Simulation summary

| Crystal | System | Functional | Remark | Result |
|---|---|---|---|---|
| zinc-blende BN | (C_N–V_B) defect complex, ground-state configuration in each charge state | hybrid DFT (HSE06) | it may have changed its form; not checked against measurements | charge transition level ε(0/-1) relative to the VBM at -2% biaxial strain in the (001) plane, most favorable defect orientation 1.873 eV |
| Si-I | N_i defect, ground-state configuration in each charge state | hybrid DFT (HSE06) | a charge isn't stable at this strain | charge transition level ε(0/-1) relative to the VBM at -2% biaxial strain in the (001) plane, most favorable defect orientation 1.236 eV |
| zinc-blende Si0.5Ge0.5 | (V_Ge–V_Si) defect complex, chemically ordered alloy, most stable configuration at every charge state | hybrid DFT (HSE06) | the spin is unsure; it may have changed its form; a charge isn't stable at this strain; not checked against measurements | charge transition level ε(-1/-2) relative to the VBM at -2% biaxial strain in the (001) plane, most favorable defect orientation 0.998 eV |